Calculated properties

Sn₄S₅Se₃ in P3m1, atomically thin sheet, layer count 1 by HSE06@PBE (remark: doubtful) → ionization energy 6.61 eV
orthorhombic PtSi in Pnma, (001) surface, 11.8 Å film by optB88-vdW → density of states within about 0.2 eV of the Fermi energy 0.278 states/eV per atom
CsRbSnClI₅ in Imm2 by PBEsol → volume per atom 41.1 Å³/atom
LaScAlGaO₆ in R3 by r2SCAN → calculated E_gap 5.06 eV
Ta₂AsP, (112̄0) thin film, around 10 Å in thickness by RPBE → density of states within about 0.2 eV of the Fermi energy 0.541 states/eV per atom
WTiO₄ in I4̄m2 by LDA → bulk modulus B0 209 GPa
Ta₃Nb₃C₅N in C2 by BLYP → density of states within about 0.4 eV of the Fermi energy 0.506 states/eV per atom
Si₃CGe₂ in P3m1, (112̄0) face, 3.6-Å-thick slab by PBEsol → ionization energy 4.94 eV